Simulation summary

When a surface O atom (bonded to 3 La, and to Hf of the adsorbate; 1.0 Å below the adsorbate-free surface's top heavy atom) beside the adsorbed product of the step O-Hf(C5H5)(NMe2)2* + H2O → O-Hf(C5H5)(NMe2)(OH)* + HNMe2 (earlier: HfCp(NMe2)3 binds at O-H and loses NMe2 as HNMe2) on hydroxylated h-La$_{2}$O$_{3}$(0001) with 10.0 OH nm⁻² (areal coverage of 0.83 per square nanometer) is calculated with r²SCAN on r²SCAN+rVV10 geometries (remark: one of several forms of this termination; the surface is metastable, as it has a lower form; the product may have lower forms), the initial-state Bader charge of O (no core hole) is -1.31 e. We ran r2SCAN meta-GGA on the carbon-potassium pair ($\mathrm{C_{O}}$–$\mathrm{K_{i}}$) in alpha-quartz silicon dioxide (net charge -1 e) and found that its net Bader charge of one oxygen atom located 1.5 Å from the centre of the defect is -1.63 e, its net Bader charge of one silicon atom located 1.6 Å from the centre of the defect is 3.08 e, its mean QTAIM charge q(O) of 2 atoms 1.9 Å from the centre of the defect is -1.62 e, its net Bader charge of one oxygen atom located 2.5 Å from the centre of the defect is -1.59 e, its net Bader charge of one silicon atom located 3.5 Å from the centre of the defect is 3.18 e and its net Bader charge of one oxygen atom located 3.6 Å from the centre of the defect is -1.62 e. We ran r2SCAN meta-GGA on cobalt in an interstitial position in monoclinic hafnia (space group P2$_{1}$/c) (charge -1, atom: O with 1 Co at 1.88 Å and 3 Hf at 2.07 to 2.18 Å, 1.9 Å from the defect) and found that its ground-state partial charge on oxygen from Bader analysis is -1.25 e and its Δq$_{Bader}$(O) relative to the pristine bulk is 0.04 e. When S on O's site next to a vacancy of Ga in beta-Ga2O3 (space group C2/m) (charge -3, on the Ga site with 4 O at 1.84 to 1.87 Å, the Ga site with 4 O at 1.84 to 1.87 Å, the Ga site with 4 O at 1.84 to 1.87 Å and the O site with 3 Ga at 1.84 to 1.94 Å, atom: O with 3 Ga at 1.89 to 1.93 Å, 2.0 Å from the defect) is calculated with r2SCAN meta-GGA, the ground-state partial charge on oxygen from Bader analysis is -1.27 e and the Δq$_{Bader}$(O) relative to the pristine bulk is 0.04 e. We ran r²SCAN on r²SCAN+rVV10 geometries on a surface O atom (bonded to 2 Zr, and to W of the adsorbate; 0.1 Å below the adsorbate-free surface's top heavy atom) beside the adsorbed product of the step WF5* → WF4* + F* (earlier: WF6 dissociates at its bond to F) on bare monoclinic ZrO2(-111) (coverage 0.75 per nm²) (remark: the product may have lower forms) and found that its initial-state Bader charge of O (no core hole) is -1.25 e and its Bader atomic charge q(O) in the core-hole final state, hole charge counted is -0.78 e. When a surface O atom (bonded to H and 2 Al, and to Ga of the adsorbate; donating an H bond to O; 0.1 Å above the adsorbate-free surface's top heavy atom) beside intact adsorbed Ga(NMe2)3 on hydroxylated α-Al$_{2}$O$_{3}$(0001) termination with 15.3 μ-OH/nm² (areal coverage of 0.73 per square nanometer) is calculated with r²SCAN on r²SCAN+rVV10 geometries, the initial-state Bader charge of O (no core hole) is -1.45 e and the Bader atomic charge q(O) in the core-hole final state, hole charge counted is -0.91 e.